Calculated properties

Formula & Symmetry & System & Theory & Remark & Result \\
\hline
TaRh2Al & P4/mmm & -2% uniaxial strain along [110] & optB88-vdW & - & density of states within about 0.2 eV of the Fermi level 0.498 states/eV per atom; mean Fermi velocity 6.027 10⁵ m/s \\
Cu$_{2}$PtFe & No. 119 & - & GGA-PBEsol & without LO-TO splitting & top optical phonon 247 cm-1 \\
Mn$_{2}$CaN$_{3}$ & No. 63 & - & PET-OMat-S (machine-learned potential) & without LO-TO splitting & top optical phonon 769 cm-1 \\
Hg$_{2}$ZnAu$_{2}$Y$_{2}$ & No. 1 & - & r²SCAN & - & volume 21.6 Å³/atom \\
C$_{2}$Cl$_{16}$Si$_{6}$ & No. 2 & at 1.5 GPa & r2SCAN+D3(BJ) & - & volume 22.3 Å³/atom \\
Nb$_{5}$MgO$_{12}$ & No. 5 & - & GGA-PBEsol & - & volume 15.9 Å³/atom \\
CBrN & No. 107 & at 2 GPa & PET-OMAD-S+D3(BJ) (machine-learned potential) & - & volume 20.6 Å³/atom \\
SnCd$_{2}$GeAs$_{4}$ & No. 121 & - & DFT-LDA & - & calculated band gap 0.00 eV \\
CuMgNa$_{2}$F$_{6}$ & No. 146 & - & r²SCAN & - & density 3.516 g/cm³; mean distance to the nearest neighbour 2.034 Å; lattice constant a 5.335 Å; lattice constant c 28.49 Å; mean distance from the Cu site to its 6 nearest neighbours 2.038 Å \\
CrB$_{2}$ & No. 166 & -1.2% biaxial strain in the (10-10) plane & OFR2 & - & density of states within about 0.2 eV of the Fermi level 0.388 states/eV per atom; energy relative to the unstrained cell 5.328 meV/atom; mean in-plane stress, positive in tension -9.054 GPa \\
AgBaPS$_{4}$ & No. 82 & - & GGA-PBEsol & doubtful: it relaxed to a cell whose proportions differ from the given one's by over 8% & calculated smallest direct gap 2.212 eV \\
CrRu3 & Pm-3m & +1.6% uniaxial strain along [001] & GGA-PBEsol & - & density of states within about 0.2 eV of the Fermi level 1.068 states/eV per atom; mean Fermi velocity 4.367 10⁵ m/s; energy relative to the unstrained cell 3.309 meV/atom; uniaxial stress, positive in tension 4.759 GPa \\
Cd$_{5}$S$_{3}$Se$_{2}$ & No. 8 & - & rSCAN & doubtful: it includes the strain energy of another functional's geometry & energy of formation -0.77 eV/atom \\
GaLiSe$_{2}$ & No. 115 & - & PBEsol+D3(BJ) & - & bulk modulus 46 GPa \\
Nb3WC2N2 & P3m1 & - & PET-OMat-S (machine-learned potential) & - & shear modulus (Hill average) 155.5 GPa; Young's modulus (Hill average) 400.6 GPa; elastic constant C11 528.5 GPa; elastic constant C12 214.9 GPa; elastic constant C13 198.8 GPa; elastic constant C33 550.2 GPa \\
TaLaBa$_{2}$O$_{6}$ & No. 14 & +2.4% biaxial strain in the (010) plane & PET-MAD-S 1.6 (machine-learned potential) & - & volume 16.6 Å³/atom \\